First-principles data

HSE06-D3(BJ)//r²SCAN+rVV10 gives the ligand transfer O* + SOF2 → O-SOF* + F*, which hands F to a top Hf atom (originally bonded to 6 O) on bare m-HfO₂(1̄11) surface (lateral cell area of 1.31 nm²) (remark: not checked against measurements) an intrinsic barrier from the adsorbed state of 0.06 eV, a ΔETS (relative to the separated reactants) of -0.96 eV, a barrier height for the reverse reaction of 1.74 eV and a largest cumulative energy rise between any state and a later one on the reaction pathway of 0.06 eV.

transition-state theory on rev-vdW-DF2//r²SCAN+rVV10 predicts that the etch step (*Ge)(*GeH)2Ge(OCH3) + HF(g) → (*Ge)(*GeH)GeF(OCH3) + *GeH2 (HF breaking the Ge-Ge chain bond) on H-terminated Ge(110) (one H per surface Ge atom) (periodic slab with a lateral area of 1.36 nm²) (remark: r2SCAN+rVV10 missed its lab check on barriers) has a decadic logarithm of the barrier-crossing frequency per vacant site in s⁻¹ from the gas at 1 Torr and 25 °C of -21.6, a decadic logarithm of the barrier-crossing frequency per vacant site in s⁻¹ from the gas at 1 Torr and 250 °C of -11.1, a decadic logarithm of the barrier-crossing frequency per vacant site in s⁻¹ from the gas at 1 Torr and 600 °C of -5.4, a log10 of the rate constant in s⁻¹ for passage from the adsorbed state through the TS at 25 °C of -18.9, a log10 of the rate constant in s⁻¹ for passage from the adsorbed state through the TS at 250 °C of -5.4 and a log10 of the rate constant in s⁻¹ for passage from the adsorbed state through the TS at 600 °C of 1.9.

PW6B95-D3(BJ)//ωB97X-D3(BJ) predicts that the product complex of the gas-phase silylation Pt(CH3)2(cod) + Si2Cl6 → Pt(SiCl3)(CH3)(cod) + SiCl3CH3 (singlet; cod: 1,5-cyclooctadiene) (remark: not checked against measurements) has a relative enthalpy at 298 K (vs. separated reactants) of -184.8 kJ mol⁻¹.

ωB97M-V/SMD//B3LYP-D4 with no outer waters predicts that the aqueous conversion of [Ni(C2H4NO2)3]⁻ (octahedral, triplet, ligand bound by 3 amine N and 3 carboxyl O) to [Ni(C2H4NO2)3(H2O)]⁻ (octahedral, triplet, ligand bound by 3 amine N and 2 carboxyl O) (balanced by liquid water; ligand, in any protonation state: glycinate) (remark: not checked against measurements) has a standard Gibbs energy difference (products − reactants) at 25 °C of 25.2 kJ mol⁻¹.

DD-PBE0 on HSE06 geometries gives the aluminum-aluminum pair (Al(Zr)–Al(Zr)) in monoclinic zirconium dioxide (space group P2₁/c, No. 14) (charge -1, spin 1/2, about C1 symmetry, nucleus: Zr with 7 O at 2.09 to 2.25 Å, 3.42 Å from the atom with the most spin) (remark: this charge is never the stable one; the sign means little, as η is near 1) an e²qQ/h (⁹¹Zr) of 24.3 MHz.

HSE06//r²SCAN+rVV10 predicts that one Re adatom on Si(111):F (one F on each surface Si) (remark: the same calculation in r2SCAN+rVV10 missed its lab check on barriers; the adatom is metastable, as it's lower once it enters or rearranges the surface; it may sink or react before it hops; an idealized termination) has a minimum activation energy for surface diffusion by hopping of 1.964 eV.

r²SCAN predicts that an O atom (bonded to 4 In; 2.48 Å from the defect) at an O vacancy (charge +2; the missing O was bonded to 4 In; nearest metals In at 2.2 Å, In at 2.4 Å, In at 2.5 Å, In at 2.5 Å and In at 3.0 Å) in amorphous In-Ga-Zn-O (In:Ga:Zn = 3:2:1) (remark: such values missed their lab check; a learned potential made the glass) has a ¹⁷O quadrupole coupling C_Q (eQV_zz/h) of -3.07 MHz and an asymmetry parameter η of the electric field gradient tensor of 0.54.

rev-vdW-DF2//r²SCAN+rVV10 predicts that the etch step F2(g) → F (on a further Ge) + F (on a further Si), with the surface's Si-Ge and Ge-F parted, and Ge-F formed (the first reaction of F2 near the Si-Si back bond of (*Si)SiF3; once the site has reacted with 2 F2) on Si₀.₅Ge₀.₅(100)-(2×1) surface, each dimer atom capped by one F (near the site: one Si atom starts bonded to Si at 2.34, Si at 2.36, Si at 2.38, Ge at 2.40 Å, 1.22 nm² cell) (remark: not checked against measurements; one random arrangement of the alloy) has an adsorption energy of the reactant in the initial state, negative when bound of -0.14 eV and an energy of the product relative to the separated reactants of -5.73 eV.

r²SCAN+rVV10 gives the etch step (*C)2(*CF)CF + HF(g) → (*C)(*CF)CF2 + *CH (HF breaking the C-C back bond) on diamond(100)-(2×1) with each dimer atom capped by one F (periodic slab with a lateral area of 1.01 nm²) (remark: charges from the smooth valence density) a transition-state Bader charge summed over all atoms of the incoming gas of -0.11 e and a q_Bader summed over the atoms from the gas (adsorbed product state) of -0.61 e.

HSE06 on r²SCAN+rVV10 geometries predicts that Gd-doped polar orthorhombic HfO₂ (Pca2₁) with Gd on 12.5% of cation sites and charge-compensating vacancies on 3.12% of O sites ((111) layer under equibiaxial strain of 0%, one Hf₂₈Gd₄O₆₂ special quasi-random cell, domain-wall-free switching with interchange of spacer and polar sublayers) (remark: not checked against measurements) has an activation barrier for ferroelectric switching of 49.8 meV per formula unit.

ωB97M-V//ωB97X-D3(BJ) gives gaseous BH(NiPr2) (name: (diisopropylamido)hydridoboron) (remark: not checked against measurements) an adiabatic electron affinity Eea of 0.04 eV.

r²SCAN with HSE06 band edges predicts that a germanium-on-indium substitution in AlInP₂ (space group P4̄m2, No. 115) (best-case growth conditions for incorporation, μ_Ge = 0 eV and μ_In = -0.71 eV with the elemental standard states as zero) (remark: not checked against measurements) has a formation energy E_f of the defect with charge +1 for a Fermi level at the top of the valence band of -0.89 eV, a formation energy E_f of the defect with charge -1 for a Fermi level at the top of the valence band of 3.06 eV and a formation energy with the Fermi level at midgap of 0.24 eV.